At the r²SCAN+rVV10 level, GaCl₃ adsorbed on the fluorinated α-Al₂O₃(0001) surface with a bridging F density of 15.3 nm⁻² (undissociated, 0.73 molecules/nm²) shows a shortest nonbonded Ga···F distance between adsorbate Ga and surface F of 3.23 Å and a largest adsorption-induced change in Ga-Cl bond length of 0.002 Å.
According to r²SCAN, the Lu adatom on Lu-terminated C15 Al2Lu(100) (ideal cut, lowest-energy termination) (remark: not checked against measurements; its lowest form is Lu on Al's site plus Al adatom; uses lower magnetic states in which it wasn't relaxed; this ideal face wouldn't be stable in equilibrium) has a Vineyard attempt frequency (along the faster of two perpendicular surface axes) of 7.6 THz and a magnitude of the saddle's imaginary frequency (along the faster of two perpendicular surface axes) of 1.0 THz.
At the r²SCAN+rVV10 level, the reaction O-H* + Ru(dmbd)(CO)3 → O-Ru(CO)3(dmbd·H)* (Ru(dmbd)(CO)3 = tricarbonyl(2,3-dimethylbutadiene)ruthenium) at a full inhibitor layer of trimethoxy(propyl)silane (bound by Si(nPr)(OMe)3 + H* → SiC5H13O2* + CH4O; 2.8 per nm²), less one molecule per cell, on amorphous SiO2 with 4.1 OH per nm² (1.45 nm² cell) (remark: an unconfirmed saddle; one patch of a glass that a learned potential made; the slab has a lower form) shows a reacting H···C separation at the transition state of 1.43 Å, a reacting Ru···O separation at the transition state of 2.17 Å, a reacting O···H separation at the transition state of 1.24 Å and a reacting Ru···C separation at the transition state of 2.26 Å.
At the r²SCAN-D4//ωB97X-D3(BJ) level, the gas-phase dissociative electron attachment e⁻ + B(OEt)2 → B(OEt)⁻ (as loosely held pieces) + OEt (remark: not checked against measurements; a structure keeps a stray imaginary mode) shows a thermochemical onset at 0 K of 2.68 eV.
According to RPBE//rev-vdW-DF2, the reaction CH3C(CH3)OH* → CH3C(CH3)O* + H* on Mo(110) has an energy barrier for the surface reaction from the adsorbed initial state of 0.63 eV.
At the PBEsol + transition-state theory with r²SCAN vibrations level, the Al vacancy on Al-terminated D022 Al3Hf(112) (top atoms shifted to the lowest form found in the cut's own cell) (remark: the same calculation in r2SCAN missed its lab check on pure metals' adatoms; its lowest form is Hf vacancy plus Hf on Al's site) shows a log10 D of the defect itself, not weighted by its concentration, in cm²/s at 300 °C across [11-1] of -10.6, a log10 of the surface mass-transport diffusivity δD (cm³/s) at 100 °C across [11-1], stoichiometric crystal of -35.4, a log10 of the surface mass-transport diffusivity δD (cm³/s) at 300 °C across [11-1], stoichiometric crystal of -26.5 and a log10 of the surface mass-transport diffusivity δD (cm³/s) at 400 °C across [11-1], stoichiometric crystal of -24.0.
According to r²SCAN+rVV10, a 3-atom Ta cluster on bare RuO2(110) (lowest form found, including any reaction with the surface) (remark: this method missed its lab check; an atom lies within the surface; it reacts with the surface, and a lower structure may well be missing; the slab's magnetism may be an artefact) has an E_b/n relative to isolated adatoms (positive = attractive) of -0.60 eV, an excess energy per atom relative to the bulk metal of -3.06 eV and an E_b/n relative to isolated gas-phase atoms (positive = bound) of 11.36 eV.
According to rev-vdW-DF2, surface-bound WO on silicon-terminated tetragonal WSi₂(112) has a net adsorbate charge (Bader partitioning of the electron density) of 0.14 e, a work function change upon adsorption at one adsorbate per 1.24 nm² of 0.53 eV and a top harmonic vibrational frequency of the adsorbed species of 927 cm-1.
According to LDA, wurtzite GaN with Mg on 8.33% of the cation sites and Sn on 8.33% of the cation sites (stress-free, one quasi-random Ga40Mg4Sn4N48 cell) (remark: not checked against measurements) has a piezoelectrically stiffened longitudinal sound velocity along the c axis of 7.75 km/s.
According to r²SCAN, an O atom (bonded to 1 In and 3 Zn; 2.60 Å from the defect) at an O vacancy holding two H (charge +2; as one H on metal and a hydroxyl; the missing O was bonded to 3 In; nearest metals In at 2.1 Å, In at 2.2 Å, In at 2.9 Å, Zn at 3.5 Å and In at 3.6 Å) in amorphous In-Zn oxide (In:Zn = 1:5) (remark: such values missed their lab check; a learned potential made the glass; the sign means little, as η is near 1) has an electric quadrupole coupling constant C_Q of the O-17 nucleus of -2.18 MHz and a η_Q of 0.99.
At the r²SCAN ΔSCF level, an Al atom (bonded to 7 Ti at 2.68 to 2.92 Å and 1 Hf at 2.75 Å; 3.8 Å from the defect's centre; 0.3 Å into the electrode from the electrode's outer plane) at Si on Hf's site (3.2 Å into the amorphous HfO2 from the electrode's outer plane) in a stack of amorphous HfO2 between Ti3AlC(001) electrodes (remark: atoms' shifts narrowly missed their lab check; one small model of the interface; the stack's own moments are left out; the frozen core made Al's shifts 12% off in test molecules) shows a ΔE_B(Al 2p) relative to the same atom in the defect-free system of -0.13 eV.
According to r²SCAN, an In atom (neighbours O at 2.06, 2.09, 2.28, 2.37 and 2.39 Å; H at 1.91 Å; nearest metal Zn at 3.15 Å; 1.91 Å from the defect) at an O vacancy holding one H (charge +1; as H on metal; the missing O was bonded to 2 In and 1 Zn; nearest metals In at 2.1 Å, In at 2.1 Å, Zn at 2.7 Å, Zn at 3.6 Å and Zn at 3.6 Å) in low-density amorphous structure of InGaZnO₄ at 5.53 grams per cubic centimetre (remark: such values missed their lab check, which had only other elements; a learned potential made the glass; the sign means little, as η is near 1) has a QCC C_Q for In-115 of -239 MHz and a η_Q of 0.98.
At the r²SCAN+rVV10 level, AlN(10-10), with one NH2 on each top Al and one H on each top N, after adsorbing 4.3 HF per nm² (0.93 nm² supercell) shows a number of cleaved back bonds in the supercell of 0.0.
At the r²SCAN level, an O vacancy in amorphous In-Ga-Zn oxide (In:Ga:Zn = 1:3:2) (168-atom sample no. 8, Fermi level at the conduction band minimum, against ½O2) (remark: a learned potential made the glass; not checked against measurements) shows a ΔE_f of the most stable configuration among the sites, q = +2 of 2.50 eV and a ΔE_f of the most stable configuration among the sites, q = 0 of 3.05 eV.
At the r²SCAN + dilute-defect thermodynamics level, a Mo-on-Si antisite in pentamolybdenum trisilicide (space group I4/mcm) (site symmetry 422, multiplicity 4) (remark: not checked against measurements) shows an Arrhenius formation energy at 300 °C at exact stoichiometry of 2.14 eV, an Arrhenius formation energy at 300 °C in Mo-rich material (0.2 at.% excess Mo) of 1.01 eV and an Arrhenius formation energy at 300 °C in Si-rich material (0.2 at.% excess Si) of 3.84 eV.
At the PBE0-D3(BJ)//ωB97X-D3(BJ) level, the MoCl₄ + S⁻ channel of DEA to gaseous MoSCl₄ (remark: not checked against measurements) shows a thermochemical onset at 0 K of 0.63 eV.